Computed values

orthorhombic Ag₂CdGeS₂Te₂ [Fmm2] / BEEF-vdW / D(E) averaged from about 0.2 eV below to about 0.2 eV above EF: 0.090 states/eV per atom
SiGe [P4322], +2.4% uniaxial strain along [001], other dimensions held / WC / E_strained − E_unstrained: 5.244 meV/atom / applied uniaxial stress (σ > 0 for tension): 3.169 GPa